Simulation summary

| Formula | Space group | Functional | Result | experiment |
|---|---|---|---|---|
| gadolinium sesquisulfide | Pnma | r²SCAN | band-gap shift per unit pressure -28.8 meV/GPa; calculated change in band gap per unit volumetric strain 2.34 eV; calculated direct band gap deformation potential ∂Eg,dir/∂ln V 2.62 eV; volume scaling exponent of the magnetic moment 0.01; K 81.5 GPa | - |
| MnAu2 | I4/mmm | r2SCAN + spin-orbit coupling | magnetic anisotropy energy density -3.27 MJ/m³; magnetic anisotropy energy (MAE) -1.0 meV per magnetic atom; magnetization due to electron spin 0.98 T | saturation moment per atom 1.16 μB (in a saturating field, field-induced ferromagnetic state, above 20 kOe) |
| intermetallic ErPdAl | Pnma | r²SCAN | ε2^inter(3 eV) 8.6; ε2^inter(5 eV) 6.9 | - |
| LaMgMnSnO6 | Pc | r2SCAN+U | abs(m_spin) on Mn (SOC) 3.29 μ_B | - |
| barium iron selenide Ba4Fe3Se10 | P2_1/c | r2SCAN+rVV10 | electron density-of-states effective mass 5.3 m_e; Nc at 300 K 3.1e+20 per cm³; energy separation to the next conduction band of the same spin 0.00 eV; mh* 0.92 m_e; DOS effective mass m*_DOS (holes) 2.0 m_e; 300 K effective density of valence-band states NV 6.9e+19 per cm³ | - |
| AgBi2Se3F | P2_1/m | r²SCAN | C46 -2.9 GPa | - |
| intermetallic BaIrAl2 | R-3m | r²SCAN | DOS at the Fermi level 0.64 per eV per atom | - |
| Y5Al2 | Ibam | r²SCAN | net magnetization 0.0 Bohr magnetons per atom | - |
| intermetallic ScMgIr2Ga2 | P-3m1 | r²SCAN | ε2^inter(3 eV) 15; ε2^inter(5 eV) 8.7 | - |
| CsGeH3 | Pnma | r²SCAN | me* 0.85 m_e | - |
| Rb2Mg3SiAs4 | C222 | r2SCAN + spin-orbit coupling | VB spin splitting 20 meV; valence-band spin-splitting coefficient α 0.13 eV Å; spin-splitting energy ΔE (CB) 1 meV | - |
| Co4Pt5 | I4/mmm | r²SCAN | C11 354 GPa; C12 128 GPa; C13 193 GPa; C33 274 GPa; C44 127 GPa; C66 70.6 GPa | - |
| intermetallic Mn3Ni2 | P4/mmm | r²SCAN | volume scaling exponent of the magnetic moment 0.47; K 128 GPa | - |
| barium bismuth antimonide BaBiSb | P2_1/m | r2SCAN+rVV10 | resistivity–mean free path product along the worst axis 267 ×10⁻¹⁶ Ω m² | - |
| Sr2MnO3Br | P4/nmm | r2SCAN+U+rVV10 | manganese 3d occupation number per atom 5.0; mean energy of the filled manganese 3d states measured from the Fermi level -3.99 eV; oxygen 2p occupation number per atom 5.2; mean energy of the filled oxygen 2p states measured from the Fermi level -3.07 eV; bromine 4p occupation number per atom 5.7; mean energy of the filled bromine 4p states measured from the Fermi level -3.11 eV | - |
| SrAuZn11 | C2/m | r²SCAN | mean Bader effective charge QB of Sr 1.32 e; mean Bader effective charge QB of Au -1.02 e; mean Bader effective charge QB of Zn -0.03 e | - |
| SrCuScSeS2 | Cmcm | r²SCAN | electric field gradient Vzz at Sr 2.35 ×10²¹ V/m²; EFG asymmetry parameter η at the Sr site 0.34; abs(CQ) for Sr 17.3 MHz; max. NQR freq. (Sr) 2.86 MHz; electric field gradient Vzz at Cu 1.96 ×10²¹ V/m²; EFG asymmetry parameter η at the Cu site 0.62 | - |
| MgPtAsO6 | P-31c | r²SCAN | μ_0M_s 0.12 T; Fermi-level spin polarization -95 % | - |
| MgAgSb | F-43m | r2SCAN shifted to the HSE06 gap | refractive index n (λ → ∞) 3.73; clamped-ion dielectric permittivity ε(∞) 13.9; real part of the complex refractive index at 589 nm 4.04; E_onset (direct absorption, α = 1/μm) 0.97 eV; calculated absorption onset relative to the band gap 0.10 eV; E_onset (direct absorption, α = 10/μm) 1.74 eV | - |
| intermetallic Ti3VIn2 | P-3m1 | r²SCAN | shortest Ti–In distance 2.77 Å; shortest Ti–V distance 2.86 Å | - |
| C3H5CuN4S | P2_1/c | r2SCAN+rVV10 | electron effective mass along the b axis 2.6 m_e | - |
| Rb2Pt(H2O2)(CN)4 | C2/c | r²SCAN | me* along c 0.21 m_e; electron effective mass along the b axis 11 m_e; effective electron mass along a* 12 m_e | - |
| rubidium potassium technetium oxide RbK2TcO4 | I-42m | r2SCAN shifted to the HSE06 gap | refractive index n (λ → ∞) 1.85; clamped-ion dielectric permittivity ε(∞) 3.43; real part of the complex refractive index at 589 nm 1.92; Δn (long-wavelength limit) 0.133; optical anisotropy Δn (589 nm) 0.150; E_onset (direct absorption, α = 1/μm) 2.54 eV | - |
| intermetallic YCuPb | P6_3mc | r²SCAN | mean ε2 over 800–2500 nm (interband only, no Drude term) 13 | - |